With DFT (r2SCAN), we obtain for Lu in P63/mmc (+2% biaxial strain in the (0001) plane) a strain perpendicular to the (0001) plane of -0.814 %. With DFT (LDA), we obtain for SnPbCs4Se6 in Cm an average volume per atom of 37.0 Å³/atom. Calculations on InSc4Y2N7 in Cm (-2.25% uniaxial strain along [100]) with DFT (LDA) yield an effective mass of electrons of 0.35 m_e. Calculations on CuBiAsCl in R3m (at 1 GPa) with DFT (PBE) yield a computed smallest direct gap of 0.575 eV.